Calculated properties

When a (11$\bar{2}$0) slab of ordered InP$_{0.5}$Sb$_{0.5}$ in P3m1, No. 156 (8.7 Å thin film) is calculated with DFT (PBEsol), the average nearest-neighbour interatomic distance is 2.594 angstrom, the vertical distance between the film's topmost and bottommost nuclei is 7.647 angstrom and the minimum nearest-neighbour distance is 2.501 angstrom. When a (0001) slab of MoSn$_2$ in P6$_2$22, No. 180 (9.8 Å thin film) is calculated with DFT-LDA, the average nearest-neighbour interatomic distance is 2.739 angstrom, the vertical distance between the film's topmost and bottommost nuclei is 7.599 angstrom and the minimum nearest-neighbour distance is 2.656 angstrom. When the (0001) surface of ScInO3 in R-3 (19.2 Å film) is calculated with DFT (PBEsol), the average nearest-neighbour interatomic distance is 2.061 angstrom, the vertical distance between the film's topmost and bottommost nuclei is 16.95 angstrom and the minimum nearest-neighbour distance is 1.979 angstrom. We ran DFT (PBEsol) on a (110) slab of L21 VMn$_2$Al (6.1 Å thin film) (remark: doubtful) and found that its average nearest-neighbour interatomic distance is 2.452 angstrom, its vertical distance between the film's topmost and bottommost nuclei is 4.431 angstrom and its minimum nearest-neighbour distance is 2.420 angstrom. When a (010) slab of Si$_2$As$_2$O in Cmc2$_1$, No. 36 (12.6 Å thin film) is calculated with DFT (PBEsol), the average nearest-neighbour interatomic distance is 1.931 angstrom, the vertical distance between the film's topmost and bottommost nuclei is 10.41 angstrom and the minimum nearest-neighbour distance is 1.665 angstrom. When a (110) slab of TiNbSi$_4$ in F222, No. 22 (6.3 Å thin film) is calculated with DFT (PBE), the average nearest-neighbour interatomic distance is 2.459 angstrom, the vertical distance between the film's topmost and bottommost nuclei is 5.652 angstrom and the minimum nearest-neighbour distance is 2.391 angstrom. We ran DFT (PBE) on a (001) slab of manganese ditelluride in Pa$\bar{3}$, No. 205 (6.4 Å thin film) and found that its average nearest-neighbour interatomic distance is 2.706 angstrom, its vertical distance between the film's topmost and bottommost nuclei is 5.117 angstrom and its minimum nearest-neighbour distance is 2.688 angstrom. We ran DFT (PBE) on a (100) slab of low cristobalite (silicon dioxide) (7.6 Å thin film) and found that its average nearest-neighbour interatomic distance is 1.638 angstrom, its vertical distance between the film's topmost and bottommost nuclei is 4.627 angstrom and its minimum nearest-neighbour distance is 1.632 angstrom. When a sheet of Sn2Ge3S7Se3 is calculated with DFT (PBEsol), the average nearest-neighbour interatomic distance is 2.468 angstrom, the thickness between the outermost atoms is 3.160 angstrom, the cell length a is 3.553 angstrom, the b-axis lattice constant is 30.76 angstrom, the mean Sn–neighbor distance (6 nearest neighbors) is 2.561 angstrom and the mean Ge–neighbor distance (6 nearest neighbors) is 2.486 angstrom. We ran DFT (PBE) on a (100) slab of ordered Mg$_{0.5}$Zn$_{0.5}$O in C2/m, No. 12 (12.9 Å thin film) and found that its average nearest-neighbour interatomic distance is 2.126 angstrom, its vertical distance between the film's topmost and bottommost nuclei is 10.82 angstrom and its minimum nearest-neighbour distance is 2.083 angstrom. When a (111) slab of PdMg$_3$ in Pm$\bar{3}$m, No. 221 (7.2 Å thin film) is calculated with DFT (PBEsol), the average nearest-neighbour interatomic distance is 2.821 angstrom, the vertical distance between the film's topmost and bottommost nuclei is 4.915 angstrom and the minimum nearest-neighbour distance is 2.712 angstrom. We ran r2SCAN meta-GGA on a (0001) slab of alpha-gallia (9.0 Å thin film) and found that its average nearest-neighbour interatomic distance is 1.878 angstrom, its vertical distance between the film's topmost and bottommost nuclei is 6.947 angstrom and its minimum nearest-neighbour distance is 1.779 angstrom. We ran DFT (PBEsol) on a (11$\bar{2}$0) slab of ordered AlAs$_{0.2}$Sb$_{0.8}$ in R3m, No. 160 (6.4 Å thin film) and found that its average nearest-neighbour interatomic distance is 2.603 angstrom, its vertical distance between the film's topmost and bottommost nuclei is 4.924 angstrom and its minimum nearest-neighbour distance is 2.432 angstrom. We ran DFT-LDA on a (11$\bar{2}$0) slab of Y$_2$Ni$_2$SiTe in R3m, No. 160 (4.3 Å thin film) and found that its average nearest-neighbour interatomic distance is 2.405 angstrom, its vertical distance between the film's topmost and bottommost nuclei is 2.611 angstrom and its minimum nearest-neighbour distance is 2.257 angstrom. When a (11$\bar{2}$0) slab of ordered Sn$_{0.5}$Ge$_{0.5}$Se$_{0.5}$Te$_{0.5}$ in R3m, No. 160 (6.3 Å thin film) is calculated with DFT (PBE), the average nearest-neighbour interatomic distance is 2.662 angstrom, the vertical distance between the film's topmost and bottommost nuclei is 4.254 angstrom and the minimum nearest-neighbour distance is 2.562 angstrom. When an ultrathin sheet of BiNbS$_2$Se$_2$ in Pm, No. 6 (1-layer) is calculated with PBE+D3(BJ), the average nearest-neighbour interatomic distance is 2.523 angstrom, the thickness between the outermost atoms is 3.195 angstrom, the cell length a is 3.688 angstrom and the b-axis lattice constant is 6.913 angstrom. When a (100) slab of TaWMo in Fmm2, No. 42 (7.9 Å thin film) is calculated with DFT-LDA, the average nearest-neighbour interatomic distance is 2.594 angstrom, the vertical distance between the film's topmost and bottommost nuclei is 6.313 angstrom and the minimum nearest-neighbour distance is 2.528 angstrom. When a (101) slab of La$_2$Ni$_2$In in P4/mbm, No. 127 (6.9 Å thin film) is calculated with DFT (PBE), the average nearest-neighbour interatomic distance is 2.685 angstrom, the vertical distance between the film's topmost and bottommost nuclei is 6.060 angstrom and the minimum nearest-neighbour distance is 2.495 angstrom. When a (10$\bar{1}$0) slab of tantalum mononitride in P$\bar{6}$2m, No. 189 (6.0 Å thin film) is calculated with DFT (PBEsol), the average nearest-neighbour interatomic distance is 1.973 angstrom, the vertical distance between the film's topmost and bottommost nuclei is 4.517 angstrom and the minimum nearest-neighbour distance is 1.917 angstrom. When a (100) slab of CaZrAl$_2$Pb$_2$ in I4mm, No. 107 (6.4 Å thin film) is calculated with DFT-LDA, the average nearest-neighbour interatomic distance is 2.930 angstrom, the vertical distance between the film's topmost and bottommost nuclei is 4.813 angstrom and the minimum nearest-neighbour distance is 2.853 angstrom. When the (100) surface of LiSiNO in Pca21 (5.2 Å film) is calculated with DFT (PBEsol), the average nearest-neighbour interatomic distance is 1.683 angstrom, the vertical distance between the film's topmost and bottommost nuclei is 3.983 angstrom and the minimum nearest-neighbour distance is 1.572 angstrom. When the (100) surface of In4AlP4Sb in I-4 (9.3 Å film) is calculated with DFT (PBEsol), the average nearest-neighbour interatomic distance is 2.490 angstrom, the vertical distance between the film's topmost and bottommost nuclei is 8.779 angstrom and the minimum nearest-neighbour distance is 2.266 angstrom. When an ultrathin sheet of ordered Sn$_{0.5}$Ge$_{0.5}$S in P2$_1$/m, No. 11 (2L) is calculated with rev-vdW-DF2, the average nearest-neighbour interatomic distance is 2.511 angstrom, the thickness between the outermost atoms is 19.27 angstrom and the mean spacing of neighbouring layers is 10.98 angstrom. We ran DFT (PBE) on a (100) slab of ordered Ta$_{0.5}$Nb$_{0.5}$C in C2/m, No. 12 (9.0 Å thin film) and found that its average nearest-neighbour interatomic distance is 2.139 angstrom, its vertical distance between the film's topmost and bottommost nuclei is 6.814 angstrom and its minimum nearest-neighbour distance is 2.046 angstrom. We ran DFT-LDA on a (010) slab of AgCu$_2$Sn in P2$_1$/m, No. 11 (4.3 Å thin film) and found that its average nearest-neighbour interatomic distance is 2.580 angstrom, its vertical distance between the film's topmost and bottommost nuclei is 2.509 angstrom and its minimum nearest-neighbour distance is 2.450 angstrom. We ran DFT (PBEsol) on a (100) slab of ordered Sn$_{0.5}$Si$_{0.5}$O$_2$ in P$\bar{4}$2$_1$m, No. 113 (4.5 Å thin film) and found that its average nearest-neighbour interatomic distance is 1.695 angstrom, its vertical distance between the film's topmost and bottommost nuclei is 4.033 angstrom and its minimum nearest-neighbour distance is 1.634 angstrom. We ran r2SCAN meta-GGA on a (11$\bar{2}$0) slab of InGaAlAs$_3$ in P3m1, No. 156 (4.1 Å thin film) and found that its average nearest-neighbour interatomic distance is 2.430 angstrom, its vertical distance between the film's topmost and bottommost nuclei is 2.830 angstrom and its minimum nearest-neighbour distance is 2.390 angstrom. When the (110) surface of L10 NiPt in P4/mmm (11.5 Å film) is calculated with DFT (PBE), the average nearest-neighbour interatomic distance is 2.607 angstrom, the vertical distance between the film's topmost and bottommost nuclei is 9.560 angstrom and the minimum nearest-neighbour distance is 2.576 angstrom. We ran DFT (PBE) on a (111) slab of bcc potassium metal (16.6 Å thin film) and found that its average nearest-neighbour interatomic distance is 4.474 angstrom, its vertical distance between the film's topmost and bottommost nuclei is 14.79 angstrom and its minimum nearest-neighbour distance is 4.441 angstrom. When a (11$\bar{2}$0) slab of CdHgAsI in R3m, No. 160 (6.9 Å thin film) is calculated with DFT (PBE), the average nearest-neighbour interatomic distance is 2.619 angstrom, the vertical distance between the film's topmost and bottommost nuclei is 5.160 angstrom and the minimum nearest-neighbour distance is 2.513 angstrom. When a (001) slab of fcc nickel (6.9 Å thin film) is calculated with DFT (PBEsol), the average nearest-neighbour interatomic distance is 2.407 angstrom, the vertical distance between the film's topmost and bottommost nuclei is 5.104 angstrom and the minimum nearest-neighbour distance is 2.407 angstrom. When a (001) slab of altaite (lead(II) telluride) (12.9 Å thin film) is calculated with r2SCAN meta-GGA, the average nearest-neighbour interatomic distance is 3.064 angstrom, the vertical distance between the film's topmost and bottommost nuclei is 9.864 angstrom and the minimum nearest-neighbour distance is 3.048 angstrom.